| Compound | Case | Functional | Remark | Result |
|---|---|---|---|---|
| surface reaction CH3CH2OH(ads) → CH2CH2OH(ads) + H(ads) on Rh(111) precovered with 1.9 ethylcyclopentadienyl groups per nm² | A = 1.57 nm² | optB88-vdW//rev-vdW-DF2 | not checked against measurements | reaction energy with each species adsorbed separately 0.07 eV |
| bare MgO(100) | C atom (bonded to 3 H and Si; one of 3 alike) of intact adsorbed SiMe3(NMe2), coverage 0.71 per nm² | r²SCAN ΔSCF on r²SCAN+rVV10 geometries | not checked against measurements | shift in carbon 1s binding energy from its value for C bonded to 3 H and one Si in N,N-dimethyltrimethylsilylamine vapour -0.45 eV |
| amorphous In-Zn oxide (In:Zn = 2:1) | O atom (of those within 4 Å) whose 1s level changes most at an O vacancy holding one H (charge -1; with two electrons trapped on metals) | r²SCAN ΔSCF | not checked against measurements; a learned potential made the glass; without the cell's charged background, about 0.2 eV higher per unit of positive charge; most sites may ionize in a larger cell; some sites aren't minima in HSE06; some sites include a lasting rearrangement of the glass; most sites are probably less stable than at charge +1 | O 1s ⟨ΔEb⟩ over the 5 sites with bonds to 4 In (zero at the mean O binding energy of the film without defects) -0.01 eV |
| a-InGaZnO (In:Ga:Zn = 10:1:1) | O atom (of a hydroxyl; neighbours In at 2.30 Å (which has 6 O), In at 2.31 Å (6 O); H at 0.975 Å; 0.98 Å from the defect) at interstitial H (charge -1; as a hydroxyl; nearest metals In at 2.7 Å, In at 2.8 Å, Zn at 2.9 Å, In at 3.2 Å and In at 3.3 Å) | r²SCAN ΔSCF | a learned potential made the glass; it may ionize in a larger cell; metals trap two of the electrons, and in HSE06 such forms are almost never as stable as charge +1; without the cell's charged background, about 0.2 eV higher per unit of positive charge | ΔBE(O 1s) relative to the O mean in the defect-free film 0.90 eV |